r²SCAN+U predicts that Ba2Ac2Mn4O11 (space group Cmmm) has an average atomic basin volume of barium from Bader analysis of 21.7 Å^3, an average atomic basin volume of manganese from Bader analysis of 8.5 Å^3, an average atomic basin volume of actinium from Bader analysis of 19.5 Å^3 and an average atomic basin volume of oxygen from Bader analysis of 12.5 Å^3.